First-principles data

V₂MgO₆ (C2/m, #12) by HSE06 => computed band gap 4.3 eV
ordered Ge₀.₁₂₅Si₀.₈₇₅ (Pm, #6) by HSE06 => computed band gap 0.9 eV
Li₂SiSe₃ (Imm2, #44) by LDA => computed band gap 0.9 eV
NiCo₅Pt₂Ge₄ (Fmm2, #42) by MGGAC => computed band gap 0.0 eV
In₂FeMn (P4/mmm, #123) by r2SCAN => computed band gap 0.0 eV
ordered Ga₀.₄Sc₀.₄Al₀.₂N (R3m, #160), under 9 GPa by evGW0@r2SCAN => computed band gap 1.9 eV
AsSI (P21/m), on the lattice of AsSBr by vdW-DF3-opt1 => computed band gap 1.1 eV
ZrHf₃N₃ (R3m, #160) by HSE06 => computed band gap 0.0 eV
Sc3FeRh2 (P4/mmm) by HSE03 => computed band gap 0.0 eV
La₂SrS₂F₄ (I4/mmm, #139) by HISS => computed band gap 3.1 eV
SnTaTiHf (P4mm, #99) by r2SCAN => computed band gap 0.0 eV
Sn₃CSi (R3m, #160) by HSE06 => computed band gap 0.0 eV
AgPdSrBa (Amm2, #38), (001) biaxial strain, ε = +1% by HSE06 => computed band gap 0.0 eV
Sr₆As₃ICl₂ (C2/m, #12) by HSE06 => computed band gap 2.1 eV
BeO (P4₂/mnm, #136), -1% uniaxial deformation along [001] by HSE06 => computed band gap 9.2 eV; vs experiment: unstrained BeO (P63mc): band gap 10.59 eV (ground-state structure, not zinc-blende)
MoNbTiSi₅ (P4/mmm, #123) by HSE06 => computed band gap 0.0 eV
AlBN₂ (Pmc2₁, #26), (001) biaxial strain, ε = -0.5% by r2SCANh => computed band gap 5.6 eV
Mg₃RbKGeP₄ (P2, #3) by EV93 => computed band gap 1.3 eV
GaN (P4₂/mnm, #136), under 12 GPa by evGW@r2SCAN => computed band gap 4.0 eV; vs experiment: GaN (P63mc) at ambient pressure: band gap 3.42 eV (direct)
HfHgBr₆ (R-3, #148) by HSE06 => computed band gap 2.5 eV
Nb₂ScYGe₂ (P4mm, #99) by r2SCAN => computed band gap 0.0 eV
Mg₃SSe₂ (Immm, #71) by LDA => computed band gap 1.9 eV
Y₂ZnGeO₆ (R-3, #148) by RS-DDH => computed band gap 6.0 eV
TiAgB (Cmcm) by BEEF-vdW => computed band gap 0.0 eV